First-principles data

Compound & Theory & Remark & Thermochemical reaction threshold ΔE(0 K) [eV] \\
\hline
gas-phase dissociative ionization e⁻ + ZnH(OtBu) → Zn(OtBu)⁺ + H + 2 e⁻ & PBE0-D3(BJ)//ωB97X-D3(BJ) & not checked against measurements & 11.28 \\